DFT results

Crystal, Space group, Case, Functional, Remark, Emission bandwidth at 0 K for hole capture by a center of charge -2 [eV]
monoclinic HfO2, "P2_1/c, No. 14", "Pd_Hf center, net spin 1 μB at charge -1 and 0 μB at charge -2, in a metastable form at charge -2", HISS, a lower electronic state was found; the host also self-traps holes; such values missed their lab check, 0.53